the gas-phase abstraction Cu(P(CH3)3)(acac) + Cl → Cu(CH3C(O)CHC(CH2)O)(P(CH3)3) + HCl, acac: acetylacetonate by ωB97X-D3(BJ) => Hirshfeld charge on the Cu in the first product 0.28 e, Cl-H distance (new bond in the second product) 1.28 Å, Cl-H Mayer bond order (new bond in the second product) 0.99, Hirshfeld charge on the Cl in the second product -0.13 e
bare Ru(10-10) surface, ordered monolayer of the amine C6H7N (R-NH2 → RNH2*, R = phenyl), Γ = 3.49 molecules nm⁻², 2/cell by r2SCAN+rVV10 on rev-vdW-DF2 geometries (remark: this kind of calculation missed its lab check; such changes were mostly too negative; a ring has leant over, and binds through its carbons) => change in work function on coating -2.02 eV
PtAl2 in Fm-3m, #225, iodine trapped by the aluminum vacancy by RPBE on rescaled r2SCAN geometries (remark: not checked against measurements; the lowest interstitial has a host atom off its site, which may take a high barrier to reach; in the undisturbed crystal it would dissolve less, bind to vacancies much more strongly and perhaps move faster) => log10 of the vacancies per host atom needed to trap half of the I (100 °C) -18.7, log10 of the vacancies per host atom needed to trap half of the I (400 °C) -10.1, log10 of the vacancies per host atom needed to trap half of the I (800 °C) -6.1
a shorted capacitor of polar (Pca21) ZrO2 (001) between Mo(110) electrodes, 8 cation planes thick, bcc Mo strained to fit the film, abrupt single-domain model, polarization counted from cubic fluorite, with 1/2 O removed and 1/2 N added for each outermost cation at its top interface, polarized toward the top interface by RPBE on r2SCAN+rVV10 geometries (remark: the same calculation in HSE06 missed its lab check) => electron barrier (interface that the polarization points away from) 1.17 eV, electron barrier (interface that the polarization points toward) 0.54 eV, hole barrier (interface that the polarization points away from) 2.80 eV, hole barrier (interface that the polarization points toward) 3.43 eV
Mg3CdTe4 in P-43m, #215, Si atom occupying a Mg lattice site, alloy with ordered site occupancies by HSE06 (remark: a further charge may be stable) => highest stable charge 2 e, lowest stable charge 0.00 e
wurtzite ZnO in P63mc, #186, Ga atom occupying a Zn lattice site neighboring a N atom occupying an O lattice site, charge +1, spin 1/2, about Cs symmetry, nucleus: N with 1 Ga at 1.89 Å and 3 Zn at 1.99 to 2.15 Å, part of the defect and with the most spin by r2SCAN on HSE06 geometries => quadrupole coupling eQVzz/h of ¹⁴N 4.40 MHz, net spin on the atom (in its Voronoi cell) 0.606 electrons
gas-phase dissociative ionization e⁻ + Cu(acac)(C2Me2) → Cu(C2Me2)⁺ + acac + 2 e⁻, C2Me2: 2-butyne, acac: acetylacetonato by PBE0-D3(BJ)//ωB97X-D3(BJ) (remark: not checked against measurements) => thermochemical threshold energy at 0 K 10.19 eV
pristine RuAl(110), ordered monolayer of the thiol C12H26S (R-SH → RS* + ½ H2, R = dodecyl) by rev-vdW-DF2 (remark: not checked against measurements; r2SCAN+rVV10's magnetism here may be an artefact; a small difference, which magnifies errors) => reaction energy per added molecule (on going from 3.19 to 3.99 per nm², negative if favourable) -3.8 eV, reaction energy per added molecule (on going from 3.99 to 5.32 per nm², negative if favourable) -2.3 eV
reaction ScCl3* + SiH3* → ScCl2* + SiH3Cl* on Sc/Si-terminated ScSi(010) (axes c < a < b) by harmonic transition-state theory on rev-vdW-DF2 (remark: this method missed its lab check on barriers; no saddle was found on the path) => log10 of the forward rate constant in s⁻¹ (200 °C, per site at unit coverages) -12.6, log10 of the forward rate constant in s⁻¹ (300 °C, per site at unit coverages) -8.1, log10 of the forward rate constant in s⁻¹ (400 °C, per site at unit coverages) -5.0, log10 of the backward rate constant in s⁻¹ (300 °C, per site at unit coverages) 10.5
bare α-Al2O3(1-102), etch step *AlF2 + HF(g) → *AlF2-F + H (on 1 O), where F is shared with Al (HF splitting its H-F bond; once the site has reacted with 2 HF), 1.22 nm² cell by r2SCAN+rVV10 (remark: the saddle covers only a later part of the step) => change in the cell's outward dipole (at the transition state, from the surface before the step) -0.20 e Å
Si in P63/mmc, #194, Li_i at the I3 (T2) stacking fault on (0001), net charge +1, measured from its minimum-energy position in the bulk by r2SCAN (VASP) (remark: not checked against measurements) => site energy (0.0 Å from the fault's middle, beside 6 Si) 0.015 eV, site energy (2.8 Å from the fault's middle, beside 4 Si) 0.126 eV, site energy (3.5 Å from the fault's middle, beside 4 Si) 0.126 eV, site energy (12.6 Å from the fault's middle, beside 6 Si) 0.000 eV
ZnTe in F-43m, P on Te's site, charge -1, no free-carrier scattering, 1e20 defects/cm³ by PBEsol (partly with r2SCAN force constants) + T-matrix and Boltzmann transport (remark: the same calculation in r2SCAN missed its lab check on dopants that give free carriers; the defect's scattering is probably a little low) => lattice thermal conductivity at 300 K (with only the defect's force-constant change) 19.7 W/(m K)
SnS-type SnSiSSe monolayer in which Si and S sit on the upper side and Sn and Se on the lower side, single-domain polarization reversal in a frozen cell, reaction coordinate s = path length in all-atom coordinates by r2SCAN+rVV10 (remark: not checked against measurements; the gap closes away from the polar form, so it's sensitive to the k-mesh) => energy relative to the start at s = 2.35 Å 498.3 meV per 4-atom cell, energy relative to the start at s = 2.68 Å 196.7 meV per 4-atom cell, energy relative to the start at s = 3.03 Å 0.0 meV per 4-atom cell
Bi3SbTe6 in R-3m, #166, interstitial Ta atom, alloy with ordered site occupancies by HSE06 (remark: a lower state may be missing; spin-orbit coupling matters here, and is left out; less sure for a partly filled d or f shell; a charge may not be stable; an unsure finite-size correction; this method missed its lab check) => transition level above valence band (+5/+3) 0.21 eV, transition level below conduction band (+5/+3) 0.51 eV
zinc-blende GaAs in F-43m, #216, Sn atom occupying a Ga lattice site neighboring an interstitial H atom, charge +1, spin 1/2, about C3v symmetry, nucleus: Ga with 4 As at 2.44 to 2.48 Å and 1 H at 2.74 Å, 4.1 Å from the atom with the most spin, mean of 3 alike by HSE06 (remark: this charge is never the stable one; the isotropic part lacks core polarization) => principal ⁶⁹Ga hyperfine value (smallest in size) 63.8 MHz, principal ⁶⁹Ga hyperfine value (middle in size) 63.9 MHz, principal ⁶⁹Ga hyperfine value (largest in size) 73.4 MHz
Ga3AlP4 in P-43m, #215, Pt atom occupying an Al lattice site, alloy with ordered site occupancies by r2SCAN with HSE06 band edges (remark: spin-orbit coupling matters here, and is left out; less sure for a partly filled d or f shell; a lower state may be missing; a charge may not be stable) => transition level above valence band (+1/0) 0.83 eV, transition level below conduction band (+1/0) 1.46 eV, transition level above valence band (0/-1) 0.98 eV, transition level below conduction band (0/-1) 1.30 eV
gas-phase dissociative electron attachment e⁻ + Co(CO)2(NO)(NCMe) → Co(CO)2(NCMe) + NO⁻, NCMe: acetonitrile by PBE0-D3(BJ)//ωB97X-D3(BJ) (remark: not checked against measurements) => thermochemical threshold energy at 0 K 1.43 eV
clean In0.5Ga0.5As(110) surface, surface In atom (bonded to 3 As, and to 2 F of the adsorbate; 2.4 Å below the adsorbate-free surface's top heavy atom) beside reacted ClF3 (split into Cl (on As and In), F (on Ga), F (on In) and F (on Ga and In)), surface coverage 0.69 nm⁻² by PBEsol ΔSCF on r2SCAN+rVV10 geometries (remark: its lab check passed, but had no case like this; the alloy is an ordered stand-in; other products may be lower) => core-level In 3d5/2 binding-energy shift (relative to the substrate's own line) 0.15 eV
rutile TiO2 with 1 La for Ti and 1 interstitial Li in 16 formula units, lowest arrangement found, stress-free, space group P1, the ideal rutile cell's axes a ≤ b, single domain at 0 K and fixed strain by LDA (remark: the same calculation in r2SCAN+rVV10 missed its lab check; the rutile cell is partly reconstructed; the rutile cell can't hold a distortion that may lower it; undoped rutile TiO2 comes out much too soft) => permittivity between fields of ±1 MV/cm (along c) 193, polarization induced by 1 MV/cm (along c, in the stiffer sense) 16.77 μC/cm², energy density stored at 1 MV/cm (along c, in the stiffer sense) 8.33 J/cm³, polarization induced by 1 MV/cm (along c, in the softer sense) 17.24 μC/cm², energy density stored at 1 MV/cm (along c, in the softer sense) 8.57 J/cm³
(0001)-oriented β-Si3N4 with 6.0 NH2 and 6.0 NH surface species per nm², band of the antisymmetric C-H stretch of CH2 bonded to two C (one mode per cell) at the reacting site after the step Ru(chd)(CO)3 → Ru(chd)(CO)2* + CO (chd = 1,3-cyclohexadiene), 1.5 nm² supercell by PBEsol (remark: the product may have lower forms) => mean length of the stretching bonds 1.107 Å
titanium at the Σ13 (510)[001] symmetric tilt boundary of face-centered cubic Al, substituted for Al where the boundary is most open, one solute atom per 1.22 nm² of grain boundary by r2SCAN (remark: this method missed its lab check; may depend on the cell's size) => segregation energy from a substitutional site in bulk Al (negative if bound) 0.53 eV
saddle point for the gas-phase GeClI3 + HI → GeI4 + HCl protonolysis reaction, singlet PES by ωB97X-D3(BJ) => magnitude of the imaginary frequency 464 cm-1, total Hirshfeld charge on the first reactant's atoms 0.06 e
the reaction SiCl4* → SiCl3* + Cl* on Si-terminated CoSi2(111) precovered with 3.6 CO per nm², 1.12 nm² cell by harmonic transition-state theory on optB88-vdW//rev-vdW-DF2 (remark: the same calculation in rev-vdW-DF2 missed its lab check on clean surfaces' barriers; may be too fast, as any rise to the separated fragments isn't counted) => log10 of the forward rate constant in s⁻¹ (200 °C) -0.8, log10 of the forward rate constant in s⁻¹ (300 °C) 1.5, log10 of the forward rate constant in s⁻¹ (400 °C) 3.2, log10 of the reaction probability per collision from the gas (300 °C, if the layer doesn't block it) -9.2
rhombohedral LaAlO3, Bi atom occupying an Al lattice site, charge-state-specific ground-state geometry by HSE06 (remark: rough, as the host's stress is far from linear; it may have changed its form; not checked against measurements) => transition level above the valence band top at -2% biaxial strain in the (001) plane (+2/0) 3.131 eV, transition level above the valence band top at +1% strain under uniaxial stress along [100] (+2/0) 2.922 eV
cubic BAs in F-43m, Hf migration by the interstitial mechanism, path: the lowest for long-range travel, charge 0 by DD-r2SCAN (remark: not checked against measurements) => migration barrier 2.30 eV, migration volume (positive if pressure raises the barrier) 7.2 Å³, slope of the migration barrier with tensile biaxial strain in the (001) plane (minimum over orientations) -161 meV/%, slope of the migration barrier with tensile biaxial strain in the (001) plane (maximum over orientations) 19 meV/%, slope of the migration barrier with tensile strain under uniaxial stress along [110] (minimum over orientations) -180 meV/%, slope of the migration barrier with tensile strain under uniaxial stress along [110] (maximum over orientations) 49 meV/%
bare (001)-oriented monoclinic ZrO2 surface, ordered monolayer of the phosphonic acid C18H39O3P (R-PO(OH)2 → RPO3H* + H*, R = octadecyl, H* on a surface anion), Γ = 2.48 molecules nm⁻², 2/cell by r2SCAN+rVV10 on rev-vdW-DF2 geometries (remark: not checked against measurements; the surface may rebuild to a lower form; protons moved, so the layer isn't quite the equation's product; includes a rearrangement of the surface) => reaction energy per molecule (from the uncoated surface and the gas, negative if favourable) -5.41 eV
ZrN in Fm-3m, #225, under uniaxial tension along [221], all other stress components relaxed by r2SCAN => volume change (at 30% tensile strain) 17.1 %, volume change (at 32.5% tensile strain) 19.1 %, volume change (at 35% tensile strain) 21.2 %, volume change (at 37.5% tensile strain) 23.3 %
beta-Ga2O3 in C2/m, #12, Cd atom occupying a Ga lattice site, charge +1, spin 1, on the Ga site with 6 O at a mean 2.00 Å, about Cs symmetry, nucleus: O with 3 Ga at 1.88 to 2.04 Å and 1 Cd at 2.20 Å, 2.78 Å from the atom with the most spin, mean of 2 alike by r2SCAN on HSE06 geometries => quadrupole coupling eQVzz/h of ¹⁷O -1.94 MHz, net spin on the atom (in its Voronoi cell) 0.132 electrons
Mo(NH2)(PF3)2_ads → Mo(PF3)2_ads + NH2_ads on Mo2N(001) (β phase, Mo/N surface termination) by harmonic transition-state theory on rev-vdW-DF2 (remark: this method missed its lab check on barriers) => log10 of the forward rate constant in s⁻¹ (200 °C) 5.2, log10 of the forward rate constant in s⁻¹ (300 °C) 6.7, log10 of the forward rate constant in s⁻¹ (400 °C) 7.8, log10 of the backward rate constant in s⁻¹ (300 °C, per site at unit coverages) 8.2
amorphous Ga-Zn oxide (Ga:Zn = 1:5), O atom (bonded to 4 Zn; 3.57 Å from the defect) at interstitial H (charge -1; as a hydroxyl; nearest metals Zn at 2.4 Å, Ga at 2.4 Å, Zn at 2.5 Å, Zn at 2.7 Å and Zn at 2.7 Å) by r2SCAN (remark: not checked against measurements; a learned potential made the glass; metals trap two of the electrons, and in HSE06 such forms are almost never as stable as charge +1; includes a lasting rearrangement of the glass; without the cell's charged background, about 0.2 eV higher per unit of positive charge; with the core hole its sign may differ) => initial-state O 1s binding-energy shift (relative to its element's mean in the defect-free film) -0.56 eV, initial-state O 1s binding-energy shift (relative to the same atom without the defect) -0.57 eV
MgO in Fm-3m, #225, F atom occupying an O lattice site neighboring a Sc atom occupying a Mg lattice site, charge state +1, total spin 1/2, approximate point group C2v by HSE06 => net spin on all the F atoms 0.04 electrons, net spin on all the Mg atoms 0.06 electrons, net spin on all the O atoms 0.14 electrons, net spin on all the Sc atoms 0.76 electrons
amorphous InGaZnO_x (In/Ga/Zn molar ratio 1/4/1), O atom (neighbours Ga at 1.86 Å (which has 3 O), Zn at 2.00 Å (4 O), Zn at 2.05 Å (5 O), In at 2.13 Å (5 O); 3.58 Å from the defect) at an O vacancy holding one H (charge 0; as H on metal; the missing O was bonded to 1 In and 2 Ga; nearest metals Ga at 1.7 Å, Ga at 1.9 Å, In at 2.4 Å, Ga at 3.4 Å and Zn at 3.5 Å) by HSE06 on r2SCAN geometries (remark: a learned potential made the glass; it may ionize in a larger cell; this form is never the stable one in HSE06) => net s spin on the atom (in its PAW sphere) 0.008 electrons, net p spin on the atom (in its PAW sphere) 0.042 electrons